{"formula": "InGaZnO₄", "sg": "P2/m, #10", "case": "Ga-site Au, cation-ordered structure, total magnetic moment 0 μB for q = 0 and 1 μB for q = -1", "xc": "DFT (r2SCAN)", "remark": "this method missed its lab check", "acceptor level (1−/0) above Ev [eV]": 1.66, "acceptor level (1−/0) below Ec [eV]": 0.13}
{"formula": "Ru atom inserted into amorphous ZrO₂", "case": "average of the lowest-energy sites of the cells", "xc": "HSE06 on r²SCAN geometries", "remark": "not checked against measurements; a learned potential made the glass", "transition level (3+/4+) above Ev [eV]": 1.88, "triple donor level (2+/3+) above Ev [eV]": 2.53, "double donor level (1+/2+) above Ev [eV]": 3.45, "donor level (0/1+) above Ev [eV]": 3.71, "acceptor level (1−/0) above Ev [eV]": 4.45}
{"formula": "Cl substituting for S beside an empty S site in the other S sublayer of an unsupported 2H-WS₂ monolayer", "xc": "hybrid DFT (HSE06)", "remark": "such values missed their lab check", "donor level (0/1+) above Ev [eV]": 0.93, "donor level (0/1+) below Ec [eV]": 1.44, "vacuum-aligned ε(+1/0) [eV]": -5.19, "acceptor level (1−/0) above Ev [eV]": 2.10, "acceptor level (1−/0) below Ec [eV]": 0.26, "vacuum-aligned ε(0/-1) [eV]": -4.01}
{"formula": "rutile SnO2", "sg": "P42/mnm", "case": "Ga on Sn's site next to interstitial H, in its lowest form at each charge", "xc": "DD-r²SCAN", "remark": "not checked against measurements", "donor level (0/1+) above Ev [eV]": 0.89, "linear pressure coefficient of ε(+1/0) − E_VBM [meV/GPa]": -8, "∂(E_CBM − ε(+1/0))/∂P [meV/GPa]": 62}
{"formula": "Fe_Mo–H_ad defect pair in a free-standing trigonal-prismatic (2H) MoS₂ monolayer", "xc": "hybrid DFT (HSE06)", "remark": "such values missed their lab check", "double donor level (1+/2+) above Ev [eV]": -0.41, "double donor level (1+/2+) below Ec [eV]": 2.63, "vacuum-aligned ε(+2/+1) [eV]": -6.79, "donor level (0/1+) above Ev [eV]": 0.40, "donor level (0/1+) below Ec [eV]": 1.82, "vacuum-aligned ε(+1/0) [eV]": -5.97}
{"formula": "ordered Hf₀.₅Zr₀.₅O₂", "sg": "Pc, #7", "case": "O-site N, ordered phase of the alloy, minimum-energy defect configuration at each q", "xc": "DD-r²SCAN", "remark": "not checked against measurements", "double donor level (1+/2+) above Ev [eV]": 2.17, "linear pressure coefficient of ε(+2/+1) − E_VBM [meV/GPa]": -9, "∂(E_CBM − ε(+2/+1))/∂P [meV/GPa]": 22}
{"formula": "zinc-blende Ge₀.₅Si₀.₅", "case": "Ge-site Co", "xc": "DD-RSH-CAM", "remark": "less sure for a partly filled d or f shell; a charge may not be stable; this method missed its lab check", "double acceptor level (2−/1−) above Ev [eV]": 0.82, "double acceptor level (2−/1−) below Ec [eV]": 0.19}
{"formula": "an extra Ru atom in borosilicate glass with four B to 15 Si", "case": "mean over cells' lowest sites", "xc": "HSE06 on r²SCAN geometries", "remark": "not checked against measurements; the glass is a bond-switching model", "double donor level (1+/2+) above Ev [eV]": 2.02, "donor level (0/1+) above Ev [eV]": 4.49, "acceptor level (1−/0) above Ev [eV]": 5.35}